1. alpha-quartz SiO₂, interstitial H atom next to a C atom occupying an O lattice site, charge -1, atom: C with 1 H at 1.09 Å and 2 Si at 1.73 Å, part of the defect: PBEsol ΔSCF on r2SCAN geometries (remark: such values missed their lab check) C 1s BE shift referenced to the carbon-on-silicon defect with charge 0 -11.54 eV